r2SCAN meta-GGA gives Cu1 In1 S1 Se1 in Pmm2, No. 25 (superlattice period 3 + 3) an average bond length from Se to its 4 closest atoms of 2.514 angstrom.

HSE06 hybrid DFT gives Ir1 Se1 Sn1 in P2_1/c, No. 14 an average bond length from Se to its 4 closest atoms of 2.537 angstrom.